First-principles data

With LAK on r²SCAN geometries, we obtain for an O atom (bonded to 2 In, 1 Ga and 1 Zn; 2.82 Å from the defect) at interstitial H (charge -1; as a hydroxyl; nearest metals Ga at 2.3 Å, In at 2.8 Å, In at 2.9 Å, In at 3.2 Å and In at 3.3 Å) in glassy InGaZnO4 (remark: such values missed their lab check; a learned potential made the glass; it may ionize in a larger cell; metals trap two of the electrons, and in HSE06 such forms are almost never as stable as charge +1) a ¹⁷O quadrupolar coupling constant C_Q of 2.19 MHz.

Calculations on an O atom (bonded to 1 In and 2 Ga; 3.60 Å from the defect) at interstitial H (charge +1; as a hydroxyl; nearest metals Ga at 2.4 Å, Zn at 2.7 Å, Zn at 2.8 Å, Zn at 2.9 Å and Ga at 3.0 Å) in a-InGaZnO (In:Ga:Zn = 3:1:1) with r2SCAN (remark: such values missed their lab check; a learned potential made the glass) yield a ¹⁷O quadrupolar coupling constant C_Q of 5.10 MHz and a η_Q of 0.40.

Calculations on an O atom (bonded to 1 Ga and 2 Zn; 1.61 Å from the defect) at interstitial H (charge -1; as a hydroxyl; nearest metals Ga at 2.4 Å, Zn at 2.5 Å, Zn at 2.5 Å, Zn at 2.7 Å and Ga at 2.7 Å) in amorphous In-Ga-Zn oxide (In:Ga:Zn = 1:3:2) with r2SCAN (remark: such values missed their lab check; a learned potential made the glass; metals trap two of the electrons, and in HSE06 such forms are almost never as stable as charge +1; includes a lasting rearrangement of the glass) yield a ¹⁷O quadrupolar coupling constant C_Q of 3.13 MHz and a η_Q of 0.61.

With r2SCAN, we obtain for an O atom (bonded to 4 In; 3.62 Å from the defect) at an O vacancy holding two H (charge +2; as one H on metal and a hydroxyl; the missing O was bonded to 4 In; nearest metals In at 1.9 Å, In at 2.2 Å, In at 2.3 Å, In at 2.5 Å and In at 3.7 Å) in glassy In2O3 (remark: such values missed their lab check; a learned potential made the glass) a ¹⁷O quadrupolar coupling constant C_Q of 3.32 MHz and a η_Q of 0.79.